Simulation summary

crystal & space group & theory & magnetic moment [μB per atom] \\
\hline
WSeS & Pnnm & vdW-DF3-opt2 & 0.00 \\
Hf$_2$ZrN & P6$_3$/mmc & r²SCAN & 0.00 \\
Be$_4$B$_6$O$_{13}$ & P3 & HSE & 0.00 \\
ZnSO$_4$ & F$\bar{4}$3m & r²SCAN & 0.00 \\